Relaxed structures from a DFT study of As on In's site at the P core of the 90° Shockley partial in InP (F-43m)

They can include metastable forms and reference structures, such as a clean host or a free molecule. Learned potentials proposed many of the starting structures, and made any amorphous part.

The defect in the dipole's cell (AsIn287P288, charge +2, net moment 2 μB), relaxed in r2SCAN:
576
Lattice="20.4103 -20.5032 0.021 22.9027 20.5032 -0.0398 0 0 16.707" pbc="T T T"
P 16.285 -14.085 0.015
In 18.703 -13.235 0.011
P 11.418 -10.673 0.027
P 18.675 -10.675 0.007
P 21.135 -7.262 0.002
In 30.642 -6.62 0.01
In 8.948 -6.4 0.018
P 37.689 -3.916 0.005
P 8.857 -3.837 0.015
In 3.959 -3.001 0.004
In 18.931 -2.984 -0.003
P 3.578 -0.451 0.028
P 19.328 -0.444 -0.002
In 8.177 0.431 0.042
P 36.892 2.95 0.002
P 22.063 2.988 -0.012
P 15.01 3.103 -0.013
In 17.388 3.912 -0.005
In 24.486 3.859 -0.014
In 39.301 3.861 -0.02
P 24.595 6.415 -0.007
P 31.882 6.368 0.044
P 17.438 6.453 0.001
In 34.31 7.245 0.004
In 19.835 7.286 -0.008
In 27.019 7.253 0.001
P 19.838 9.836 -0.002
P 27.049 9.816 -0.005
In 15.044 10.618 0.025
In 22.236 10.691 -0.011
In 29.468 10.667 0.01
P 22.178 13.249 -0.017
P 29.436 13.234 -0.013
In 17.388 14.038 -0.007
In 24.583 14.095 -0.021
In 19.642 17.499 -0.036
As 32.928 -3.007 0.089
In 31.873 3.792 0.115
P 15.009 13.164 0.072
In 14.558 0.595 0.199
P 34.163 -0.614 1.037
In 12.053 0.628 1.43
P 12.748 -3.719 1.946
P 36.187 -0.49 1.869
In 12.67 -6.31 2.04
P 27.263 -3.871 2.047
In 29.675 -3.067 2.042
In 36.472 -3.036 2.046
P 30.133 -0.528 1.979
In 25.389 0.442 1.988
In 40.883 0.454 2.048
P 11.44 3.057 2.006
In 6.753 3.89 2.033
In 13.804 3.963 2.043
In 9.062 7.286 2.034
P 22.882 20.056 2.039
P 17.632 -17.503 2.1
In 20.04 -16.648 2.097
P 19.917 -14.095 2.096
P 27.087 -14.073 2.074
In 15.032 -13.263 2.105
In 22.317 -13.241 2.09
P 15.038 -10.682 2.097
P 22.283 -10.686 2.088
P 29.446 -10.684 2.075
In 31.864 -9.924 2.091
In 10.214 -9.781 2.12
In 17.464 -9.823 2.097
In 24.679 -9.825 2.087
P 31.836 -7.394 2.095
P 17.518 -7.255 2.1
P 24.714 -7.271 2.084
P 10.232 -7.192 2.104
In 19.945 -6.403 2.092
In 27.112 -6.427 2.081
In 34.171 -6.442 2.12
P 34.02 -3.853 2.061
P 5.213 -3.836 2.105
P 20.102 -3.841 2.096
In 7.637 -2.967 2.136
In 22.531 -2.968 2.078
In 15.283 -2.944 2.064
P 15.861 -0.445 2.144
P 22.94 -0.427 2.055
In 4.763 0.427 2.118
In 18.251 0.433 2.122
P 4.398 2.97 2.075
P 18.499 2.986 2.086
P 25.708 2.988 2.061
In 35.554 3.716 2.097
In 28.168 3.814 2.073
In 20.899 3.855 2.084
P 35.515 6.317 2.078
P 21 6.411 2.084
P 28.243 6.383 2.084
P 13.848 6.487 2.08
In 30.676 7.232 2.14
In 16.254 7.28 2.093
In 23.404 7.275 2.084
P 16.244 9.823 2.112
P 23.431 9.834 2.081
P 30.703 9.815 2.1
In 18.638 10.672 2.087
In 25.843 10.684 2.083
P 18.58 13.223 2.088
P 25.803 13.248 2.073
In 20.968 14.089 2.074
In 28.219 14.102 2.078
P 20.828 16.644 2.061
In 23.218 17.505 2.053
P 7.226 -0.417 2.224
P 33.038 2.916 2.256
In 32.451 0.422 2.617
P 12.191 -0.406 3.851
In 28.871 0.397 4.002
P 30.644 -4.08 4.143
In 26.122 -2.991 4.138
In 11.605 -2.912 4.096
P 26.469 -0.446 4.115
P 39.644 -0.425 4.093
In 37.208 0.502 4.063
P 14.914 2.981 4.12
P 7.921 3.119 4.149
In 39.312 3.867 4.147
In 10.308 3.968 4.098
P 10.267 6.495 4.122
P 24.431 16.639 4.146
In 19.594 17.525 4.123
P 21.235 -17.522 4.187
In 23.625 -16.654 4.182
P 16.29 -14.082 4.188
P 23.508 -14.105 4.18
In 18.708 -13.235 4.183
In 25.896 -13.247 4.172
P 11.422 -10.685 4.2
P 18.681 -10.678 4.181
P 25.853 -10.701 4.173
In 28.246 -9.869 4.164
In 13.834 -9.774 4.177
In 21.093 -9.826 4.178
P 21.141 -7.268 4.175
P 28.243 -7.331 4.168
P 13.863 -7.186 4.156
In 30.654 -6.601 4.18
In 16.315 -6.372 4.186
In 23.545 -6.402 4.17
In 9.022 -6.283 4.195
P 37.634 -3.887 4.157
P 16.436 -3.806 4.193
P 23.708 -3.847 4.157
P 9.05 -3.67 4.193
In 3.932 -3.012 4.185
In 18.907 -2.967 4.18
P 3.556 -0.463 4.168
P 19.349 -0.432 4.237
In 1.148 0.433 4.156
In 14.65 0.423 4.202
In 21.789 0.437 4.176
P 29.366 2.926 4.176
P 22.084 2.987 4.165
P 36.875 3.025 4.184
In 17.315 3.842 4.166
In 24.507 3.851 4.154
P 17.404 6.4 4.18
P 24.613 6.414 4.165
In 34.312 7.229 4.171
In 12.669 7.299 4.17
In 19.805 7.256 4.171
In 27.035 7.267 4.169
P 12.645 9.83 4.177
P 19.822 9.811 4.173
P 27.074 9.838 4.167
In 15.032 10.686 4.176
In 22.22 10.675 4.17
In 29.496 10.712 4.18
P 14.975 13.242 4.184
P 22.165 13.233 4.163
P 29.499 13.297 4.161
In 17.371 14.065 4.167
In 24.569 14.081 4.159
In 8.268 0.612 4.322
In 31.852 3.773 4.339
P 31.88 6.353 4.253
In 32.91 -3.072 4.354
P 32.27 -0.61 5.108
In 10.969 0.627 5.797
P 30.196 -0.629 5.941
P 27.208 -3.894 6.249
In 29.604 -3.121 6.224
In 22.546 -2.977 6.249
P 36.162 -0.473 6.151
In 25.373 0.45 6.236
In 40.866 0.441 6.178
P 11.434 3.085 6.192
In 20.893 3.844 6.248
In 28.137 3.833 6.239
In 13.854 3.879 6.232
P 13.84 6.426 6.242
In 9.068 7.294 6.218
P 18.568 13.216 6.249
P 25.796 13.235 6.246
In 20.955 14.096 6.243
In 28.211 14.086 6.244
P 20.803 16.654 6.217
In 23.2 17.511 6.225
P 22.886 20.067 6.205
P 17.616 -17.512 6.278
In 20.029 -16.655 6.276
P 19.91 -14.099 6.275
P 27.091 -14.064 6.27
In 15.075 -13.217 6.278
In 22.313 -13.246 6.271
P 22.28 -10.69 6.268
P 29.45 -10.67 6.255
P 15.054 -10.649 6.264
In 31.853 -9.865 6.283
In 10.215 -9.787 6.287
In 17.48 -9.813 6.268
In 24.677 -9.829 6.26
P 17.531 -7.252 6.261
P 24.709 -7.277 6.26
P 31.846 -7.329 6.289
P 10.23 -7.196 6.281
In 34.227 -6.484 6.33
In 19.956 -6.401 6.262
In 27.109 -6.445 6.26
In 12.668 -6.316 6.264
P 5.2 -3.856 6.266
P 20.116 -3.845 6.255
P 12.739 -3.722 6.263
In 7.621 -2.979 6.26
In 36.506 -3.022 6.264
In 15.25 -2.922 6.299
P 7.063 -0.458 6.299
P 22.954 -0.438 6.261
In 4.662 0.435 6.261
In 18.104 0.438 6.304
P 4.398 2.984 6.25
P 18.48 2.981 6.255
P 25.692 2.994 6.251
In 6.76 3.898 6.266
In 35.647 3.862 6.306
P 20.997 6.404 6.257
P 28.235 6.396 6.263
P 35.559 6.418 6.269
In 16.229 7.288 6.257
In 23.404 7.263 6.252
In 30.663 7.255 6.316
P 16.22 9.841 6.266
P 23.428 9.825 6.256
P 30.698 9.83 6.276
In 18.625 10.665 6.255
In 25.842 10.671 6.255
P 34.172 -3.938 6.385
P 15.626 -0.377 6.405
P 33.23 2.944 6.437
In 33.869 0.47 6.813
P 10.538 -0.475 8.064
In 29.144 0.427 8.196
In 37.374 0.411 8.199
In 25.898 -13.205 8.349
P 25.876 -10.659 8.349
In 28.275 -9.815 8.342
P 28.302 -7.265 8.348
P 13.891 -7.226 8.334
In 23.547 -6.399 8.35
P 16.485 -3.84 8.345
P 23.704 -3.839 8.345
In 11.281 -2.955 8.264
In 18.937 -2.985 8.349
In 26.114 -2.963 8.333
P 26.652 -0.436 8.259
P 39.763 -0.449 8.293
In 21.757 0.438 8.329
P 7.944 2.992 8.326
P 22.068 2.986 8.341
P 29.398 2.967 8.314
P 15.013 3.102 8.339
In 10.289 3.939 8.294
In 17.387 3.923 8.343
In 24.491 3.854 8.339
In 39.3 3.856 8.338
P 24.597 6.41 8.346
P 10.258 6.469 8.302
P 17.434 6.467 8.344
In 12.664 7.269 8.325
In 19.832 7.295 8.344
P 12.649 9.804 8.331
P 19.829 9.846 8.349
P 27.05 9.81 8.349
In 22.229 10.695 8.341
P 29.435 13.232 8.341
P 22.166 13.254 8.335
In 17.381 14.042 8.341
In 24.575 14.096 8.332
P 24.435 16.655 8.318
In 19.625 17.497 8.326
P 21.235 -17.525 8.362
In 23.624 -16.656 8.361
P 16.284 -14.089 8.37
P 23.518 -14.101 8.357
In 18.702 -13.236 8.365
P 11.417 -10.672 8.383
P 18.676 -10.675 8.361
In 13.84 -9.802 8.359
In 21.089 -9.821 8.356
P 21.138 -7.261 8.355
In 8.948 -6.401 8.371
In 16.334 -6.398 8.352
In 30.7 -6.429 8.365
P 30.791 -3.866 8.35
P 37.672 -3.915 8.352
P 8.857 -3.838 8.367
In 3.949 -3 8.358
P 3.583 -0.449 8.386
P 19.335 -0.445 8.35
In 1.143 0.426 8.354
In 8.179 0.435 8.394
P 36.887 2.942 8.369
P 31.885 6.35 8.4
In 27.022 7.246 8.354
In 34.306 7.248 8.36
In 15.036 10.661 8.368
In 29.468 10.666 8.365
P 14.987 13.211 8.413
In 31.876 3.768 8.475
In 33.192 -3.066 8.602
In 14.56 0.594 8.552
P 33.945 -0.605 9.256
In 12.054 0.629 9.781
P 36.01 -0.624 10.117
P 12.75 -3.719 10.299
In 25.393 0.438 10.344
P 19.916 -14.096 10.449
P 27.09 -14.067 10.427
In 22.317 -13.24 10.443
P 22.285 -10.685 10.44
P 29.446 -10.675 10.427
In 31.857 -9.897 10.432
In 24.682 -9.823 10.438
P 31.84 -7.363 10.433
P 24.719 -7.269 10.436
In 19.943 -6.404 10.444
In 27.116 -6.422 10.429
In 12.67 -6.31 10.393
P 27.235 -3.866 10.423
P 20.104 -3.843 10.449
In 22.534 -2.97 10.431
In 29.632 -3.042 10.438
In 15.284 -2.945 10.416
P 30.068 -0.506 10.371
P 22.943 -0.429 10.41
In 40.863 0.445 10.403
P 4.402 2.972 10.428
P 18.499 2.989 10.433
P 25.71 2.984 10.416
P 11.441 3.057 10.356
In 28.171 3.805 10.434
In 6.756 3.895 10.386
In 20.9 3.856 10.434
In 13.805 3.963 10.392
P 35.509 6.314 10.434
P 20.998 6.413 10.433
P 28.243 6.375 10.44
P 13.85 6.486 10.425
In 9.064 7.294 10.385
In 16.253 7.29 10.438
In 23.403 7.274 10.434
P 23.428 9.834 10.431
In 18.631 10.679 10.442
In 25.841 10.681 10.433
P 18.566 13.232 10.447
P 25.801 13.246 10.422
In 20.958 14.091 10.43
In 28.217 14.101 10.429
P 20.806 16.647 10.428
In 23.202 17.504 10.411
P 22.867 20.056 10.394
P 17.634 -17.51 10.454
In 20.041 -16.649 10.451
In 15.029 -13.269 10.459
P 15.035 -10.687 10.451
In 10.212 -9.782 10.475
In 17.462 -9.826 10.45
P 17.516 -7.258 10.453
P 10.232 -7.192 10.457
P 5.212 -3.837 10.454
In 36.503 -3.137 10.468
In 7.637 -2.968 10.487
P 15.863 -0.446 10.496
In 4.77 0.429 10.473
In 18.253 0.435 10.471
In 35.548 3.716 10.453
In 30.676 7.223 10.492
P 16.237 9.834 10.453
P 30.703 9.808 10.453
In 34.212 -6.52 10.56
P 7.231 -0.417 10.576
P 33.04 2.875 10.618
P 34.146 -3.984 10.763
In 32.372 0.403 11.036
P 12.19 -0.406 12.202
In 11.605 -2.912 12.448
P 39.57 -0.436 12.419
In 28.845 0.4 12.413
In 37.082 0.423 12.375
In 10.308 3.962 12.449
P 21.237 -17.524 12.538
In 23.626 -16.655 12.535
P 16.277 -14.106 12.54
P 23.506 -14.107 12.532
In 18.695 -13.249 12.535
In 25.894 -13.249 12.525
P 18.674 -10.689 12.533
P 25.85 -10.703 12.525
In 28.243 -9.872 12.518
In 13.832 -9.777 12.531
In 21.086 -9.833 12.528
P 21.134 -7.274 12.527
P 28.241 -7.334 12.519
P 13.862 -7.189 12.509
In 30.652 -6.602 12.523
In 16.313 -6.373 12.539
In 23.538 -6.407 12.52
In 9.021 -6.283 12.547
P 30.649 -4.08 12.509
P 23.695 -3.851 12.52
P 16.434 -3.807 12.546
P 9.051 -3.67 12.544
In 3.933 -3.013 12.534
In 18.905 -2.967 12.531
In 26.104 -2.993 12.514
P 3.556 -0.465 12.517
P 26.449 -0.448 12.488
In 1.148 0.431 12.503
In 21.788 0.436 12.528
P 29.363 2.925 12.547
P 14.914 2.981 12.471
P 22.083 2.986 12.516
P 36.854 2.967 12.522
P 7.92 3.115 12.501
In 17.315 3.841 12.513
In 39.292 3.837 12.494
In 24.506 3.85 12.507
P 17.403 6.398 12.524
P 24.611 6.413 12.516
P 10.265 6.488 12.47
In 34.308 7.226 12.527
In 12.667 7.288 12.513
In 19.803 7.255 12.522
In 27.034 7.265 12.521
P 12.646 9.817 12.509
P 19.82 9.811 12.524
P 27.073 9.836 12.518
In 22.219 10.673 12.52
In 29.494 10.711 12.53
P 22.165 13.231 12.513
P 29.498 13.296 12.512
In 17.378 14.061 12.547
In 24.569 14.079 12.509
P 24.433 16.637 12.493
In 19.589 17.523 12.51
P 11.42 -10.688 12.554
P 37.632 -3.889 12.609
P 19.348 -0.432 12.588
In 14.65 0.422 12.553
P 31.879 6.341 12.604
In 15.047 10.632 12.556
P 15.006 13.174 12.61
In 8.27 0.609 12.676
In 31.857 3.759 12.703
In 32.915 -3.101 12.867
P 32.291 -0.618 13.543
In 10.969 0.624 14.151
P 30.196 -0.668 14.327
P 36.123 -0.485 14.535
In 40.844 0.437 14.496
P 11.433 3.082 14.545
P 22.872 20.065 14.54
P 17.611 -17.517 14.623
In 20.024 -16.661 14.624
P 19.903 -14.105 14.626
P 27.083 -14.077 14.622
In 22.306 -13.252 14.622
In 15.07 -13.225 14.629
P 15.052 -10.656 14.616
P 22.271 -10.696 14.62
P 29.438 -10.696 14.606
In 31.849 -9.922 14.62
In 10.215 -9.787 14.64
In 17.478 -9.817 14.62
In 24.667 -9.838 14.611
P 31.823 -7.394 14.624
P 17.529 -7.256 14.613
P 24.694 -7.286 14.611
P 10.23 -7.196 14.634
In 27.092 -6.461 14.605
In 19.953 -6.404 14.615
In 12.667 -6.316 14.617
P 5.203 -3.857 14.615
P 27.202 -3.909 14.618
P 20.107 -3.847 14.61
P 12.737 -3.722 14.615
In 29.606 -3.169 14.6
In 7.623 -2.981 14.612
In 22.534 -2.977 14.608
P 22.943 -0.437 14.619
In 4.662 0.43 14.612
In 25.359 0.455 14.604
P 4.394 2.977 14.603
P 18.477 2.981 14.606
P 25.687 2.998 14.608
In 20.89 3.842 14.6
In 28.133 3.84 14.604
In 35.632 3.84 14.647
In 6.757 3.888 14.619
In 13.852 3.874 14.584
P 13.838 6.42 14.592
P 20.995 6.402 14.607
P 28.232 6.402 14.618
P 35.557 6.402 14.617
In 9.062 7.272 14.569
In 16.236 7.256 14.617
In 23.403 7.263 14.603
P 16.238 9.802 14.638
P 23.429 9.824 14.606
P 30.697 9.831 14.626
In 18.633 10.655 14.615
In 25.842 10.671 14.606
P 18.584 13.207 14.616
P 25.798 13.234 14.596
In 20.968 14.09 14.6
In 28.213 14.085 14.595
P 20.827 16.648 14.577
In 23.217 17.512 14.577
In 34.202 -6.576 14.731
In 36.429 -3.02 14.704
In 15.249 -2.921 14.652
P 7.063 -0.46 14.651
In 18.101 0.438 14.655
In 30.662 7.257 14.664
P 15.623 -0.377 14.758
P 33.219 2.927 14.801
P 34.08 -4.018 14.957
In 33.859 0.462 15.335
P 10.538 -0.476 16.419
In 37.424 0.429 16.537
In 11.281 -2.955 16.618
P 26.651 -0.435 16.615
P 39.799 -0.449 16.634
In 29.151 0.422 16.551
In 10.287 3.932 16.649
P 21.226 -17.531 16.712
In 23.616 -16.668 16.714
P 23.504 -14.115 16.71
In 25.884 -13.231 16.702
P 25.846 -10.69 16.702
In 28.245 -9.874 16.695
In 13.841 -9.802 16.711
In 21.088 -9.822 16.71
P 28.232 -7.334 16.698
P 13.891 -7.226 16.687
In 16.334 -6.398 16.705
In 23.544 -6.4 16.704
P 30.791 -4.087 16.689
P 16.481 -3.84 16.7
P 23.699 -3.84 16.7
In 26.105 -2.96 16.691
In 1.134 0.422 16.693
In 21.748 0.44 16.685
P 7.941 2.987 16.681
P 29.399 2.966 16.669
P 10.255 6.461 16.656
In 12.664 7.254 16.68
P 12.648 9.788 16.685
P 24.449 16.655 16.669
